otherwise H-covered Si(001)-2×1, band of the antisymmetric B-H stretch of BH2 bonded to Ge and Si (one mode per cell) at the reacting site after the step BH3(g) → BH2* + H* (at the two atoms of one dimer (bare Si and bare Ge)), 2.4 nm² cell by GGA-PBEsol (remark: the product may have lower forms) => harm. freq. 2513 cm^-1